Calculated properties

## sodium antimonate in C2/c, #15, (100) slab
r2SCAN results
specific surface energy: 0.04 J/m2

## ordered Be2GaGe1.5Si0.5N5 in P2_1, #4, (10-3) slab
r2SCAN results
specific surface energy: 1.77 J/m2

## MoFe3Al6Si2 in P4/nmm, (001) surface
r2SCAN results
specific surface energy: 1.69 J/m2

## ordered TlSbSe0.5S1.5 in P-1, #2, (2-10) slab
r2SCAN results
specific surface energy: 0.12 J/m2

## Bi2F10K2Tl in P4/mbm, #127, (001) slab
r2SCAN results
specific surface energy: 0.15 J/m2

## iron(III) fluoride in P2_1/m, #11, (001) slab
r2SCAN+U results
remark: may be polar
specific surface energy: 0.99 J/m2

## HfTi4Mn2 in R-3m, (20-25) surface
r2SCAN results
specific surface energy: 1.94 J/m2

## nickel polonide in P4/nmm, #129, (101) slab, no spin
r2SCAN+rVV10 results
specific surface energy: 0.43 J/m2

## scandium(III) sulfide in Fddd, #70, (001) slab
r2SCAN+rVV10 results
specific surface energy: 0.73 J/m2

## Ba3LiNb4O15Ru in Pmc2_1, #26, (100) slab
r2SCAN results
specific surface energy: 0.98 J/m2

## AgAsCu2S4 in I-4, #82, (213) slab
r2SCAN+rVV10 results
remark: may be polar
specific surface energy: 0.51 J/m2

## CMoTa in C2/m, #12, (100) slab
r2SCAN results
specific surface energy: 2.82 J/m2